First-principles data

Task: estimate the r2SCAN result for LiOsO2F2 (Pnc2).
Answer: highest magnetic moment on any atom 1.03 μB, spontaneous magnetization 0.00 T and energetic preference for ferromagnetism over the lowest-lying alternative ordering -87 meV per magnetic atom

Q: What does optB86b-vdW give for POI₃ (R3m)?
A: The volume per atom is 36.6 Å^3/atom.

Task: estimate the r²SCAN+U result for RbCrZrF₇ (Amm2).
Answer: formation energy per atom -3.46 eV atom⁻¹

Q: What does r²SCAN+rVV10 give for Y₃SiTe₆ (P1̄)?
A: The theoretical bandgap energy is 0.73 eV.

Q: What does r²SCAN+U give for Rb₇Fe₂F₁₁ (C2/c)?
A: The volume per atom is 18.9 Å^3/atom.

Q: What does HSE06 give for B1 barium oxide?
A: The theoretical smallest valence-to-conduction band separation at the same k-point is 3.32 eV.
Measurements on it find a smallest direct gap of 3.98 eV (NaCl type, single crystal, 2 K, direct gap at X point).

Q: What does r2SCAN give for Ce₂AuN₂Br (P2₁/m)?
A: The theoretical bandgap energy is 0.80 eV.

Task: estimate the r²SCAN+rVV10 result for B₅PSe₂S₂ (P3m1).
Answer: volume per atom 14.3 Å^3/atom